Simulation summary

Au7PdCu [#149] was studied in LDA, where its density of electronic states g(E) within roughly 0.4 eV on either side of the Fermi level equals 0.321 states/eV per atom.
Within BEEF-vdW, Al4Ir2Fe [#123] is found to have a density of electronic states g(E) within roughly 0.4 eV on either side of the Fermi level of 0.362 states/eV per atom and a relative energy vs. I4/mmm ordering of -19.46 meV per atom.
Within r²SCAN, Al2B6P2Sb5As [#8] is found to have a density of electronic states g(E) within roughly 0.4 eV on either side of the Fermi level of 0.096 states/eV per atom.
Ni12Zr2Si7 [#147] was studied in AM05, where its density of electronic states g(E) within roughly 0.4 eV on either side of the Fermi level equals 0.536 states/eV per atom.
Within N12, MoVF6 [#123] (P4/mmm order with 67% unlike pairs) is found to have a density of electronic states g(E) within roughly 0.4 eV on either side of the Fermi level of 0.902 states/eV per atom, a degree of spin polarisation around E_F of 23.90 % and a maximum atom-resolved spin moment of 2.048 μ_B.
CdPt2W [#123] was studied in LDA, where its density of electronic states g(E) within roughly 0.4 eV on either side of the Fermi level equals 0.486 states/eV per atom.
PtMo3S7Te [#6] (+2.4% uniaxial strain along [100], other dimensions held) was studied in r²SCAN+D3(BJ) (remark: doubtful: the average over energy may be far from the value at the Fermi level itself, and can even change the other way), where its density of electronic states g(E) within roughly 0.4 eV on either side of the Fermi level equals 0.147 states/eV per atom.
Within GGA-PBEsol, Cu3SbTe4 [#25] (Amm2 order) is found to have a density of electronic states g(E) within roughly 0.4 eV on either side of the Fermi level of 0.475 states/eV per atom and a relative energy vs. I-42m ordering of 38.52 meV per atom.
Within r²SCAN, PdNiPt8La2 [#187] is found to have a density of electronic states g(E) within roughly 0.4 eV on either side of the Fermi level of 0.696 states/eV per atom.
In4B3N2As5 [#160] was studied in GGA-PBEsol, where its density of electronic states g(E) within roughly 0.4 eV on either side of the Fermi level equals 0.313 states/eV per atom.
Ru3Ir2Co7 [P3m1] was studied in BEEF-vdW, where its density of electronic states g(E) within roughly 0.4 eV on either side of the Fermi level equals 1.188 states/eV per atom, its degree of spin polarisation around E_F equals -15.19 % and its maximum atom-resolved spin moment equals 1.729 μ_B.
CsNpAgS3 [Cmcm] (+3.6% biaxial strain in the (001) plane, other dimensions held) was studied in vdW-DF2, where its density of electronic states g(E) within roughly 0.4 eV on either side of the Fermi level equals 0.587 states/eV per atom, its degree of spin polarisation around E_F equals 99.99 % and its maximum atom-resolved spin moment equals 3.217 μ_B.
ReWSeTe3 [#156] was studied in vdW-DF-cx, where its density of electronic states g(E) within roughly 0.4 eV on either side of the Fermi level equals 0.568 states/eV per atom.
Within GGA-PBEsol, Hf4CoNi3Si4 [Pmm2] (on the lattice of V4CoNi3Si4) is found to have a density of electronic states g(E) within roughly 0.4 eV on either side of the Fermi level of 0.465 states/eV per atom.
Sn2Ni2Pd7Sb [#164] (at 12 GPa) was studied in GGA-PBEsol, where its density of electronic states g(E) within roughly 0.4 eV on either side of the Fermi level equals 0.487 states/eV per atom.
Within optB88-vdW, Ni3Ir8 [#12] (+0.75% uniaxial strain along [001]) is found to have a density of electronic states g(E) within roughly 0.4 eV on either side of the Fermi level of 1.214 states/eV per atom.